Zn3Ga2Ge3N8 (space group P-4), C substituting for N (next to 1 Ga, 2 Ge and 1 Zn), 1 in 16 by DFT (r2SCAN) → substitution energy E_sub 2.82 eV
monoclinic Ge3Bi2Te6 (space group Cm), I_Te (site 4 of 6), substitution level 1/18 by DFT (LDA) (remark: doubtful: it includes the strain energy of another functional's geometry) → substitution energy E_sub -0.41 eV
Ruddlesden-Popper Ba2SnO4, Na_Ba, substitution level 1/10 by MACE-MPA-0 (machine-learned potential) → substitution energy E_sub 3.30 eV
monoclinic AgCd2GaS2Se2 (space group Pm), Ge_Ga, substitution level 1/4 by DFT (LDA) (remark: doubtful: it includes the strain energy of another functional's geometry) → substitution energy E_sub 0.70 eV
rhombohedral InGaZnO4 (space group R3m), Nb_Zn, substitution level 1/4 by r2SCAN+rVV10 → substitution energy E_sub 0.87 eV
tetragonal MnRh2S4 (space group I4_1/amd), Al_Rh, substitution level 1/8 by r2SCAN+rVV10 → substitution energy E_sub -1.89 eV
rhombohedral Y4AuCu2Zn (space group R-3m), Cd_Au, substitution level 1/4 by PET-OMat-S (machine-learned potential) → substitution energy E_sub 1.28 eV
orthorhombic In3GaAl2Sb6 (space group Pmm2), Ge_Sb (site 3 of 4), substitution level 1/24 by DFT (PBEsol) (remark: doubtful) → substitution energy E_sub 0.56 eV